First-principles data

We ran r²SCAN+U on trigonal Ba3TiNb2O9 (P-3m1) and found that its square root of the per-axis mean-square displacement (MSD) of Ba at 0 K is 0.034 angstrom, its square root of the per-axis mean-square displacement (MSD) of Ti at 0 K is 0.038 angstrom, its square root of the per-axis mean-square displacement (MSD) of Nb at 0 K is 0.030 angstrom and its square root of the per-axis mean-square displacement (MSD) of O at 0 K is 0.056 angstrom.

We ran r²SCAN+rVV10 on monoclinic ZnBeTe2 (Cm) and found that its square root of the per-axis mean-square displacement (MSD) of Be at 0 K is 0.071 angstrom.